Q: What does r²SCAN+rVV10 give for an isolated TiO₂(101) slab of 2 cation layers cleaved from bulk anatase (I41/amd) (no adsorbates) (remark: not checked against measurements)?
A: The layer-averaged cation Bader charge (cation layer 1 from the surface, mean of top and bottom) is 2.30 e.

Q: What does r²SCAN+rVV10 give for an unsupported (100) nanosheet comprising 6 cationic layers of orthorhombic Pca21-HfO₂ (polar axis ∥ c, double-sided HF adsorption at 2 per 25 Å² per face) (remark: not checked against measurements)?
A: The layer-averaged cation Bader charge (cation layer 1 from the surface, mean of top and bottom) is 2.71 e, the layer-averaged cation Bader charge (cation layer 2 from the surface, mean of top and bottom) is 2.66 e and the layer-averaged cation Bader charge (cation layer 3 from the surface, mean of top and bottom) is 2.66 e.